- NaIrS2 in P63/mmc: r2SCAN meta-GGA volumetric mass density 6.36 g/cc, energy relative to competing phases 24 meV/atom, atomization energy per atom 4.37 eV per atom
- V3IrBe4 in Im-3m: r2SCAN meta-GGA volumetric mass density 7.28 g/cc, atomization energy per atom 4.63 eV per atom, density of states at the Fermi level 0.688 per eV per atom
- ScOCl in Pmmn: vdW-DF3-opt2 formation enthalpy -3.19 eV per atom; vs expt.: formation enthalpy -957.3 kJ/mol (298 K)
- hexagonal ZrP in P63/mmc: r2SCAN meta-GGA bulk modulus (K) 142 GPa, shear modulus 86 GPa, E-modulus 215 GPa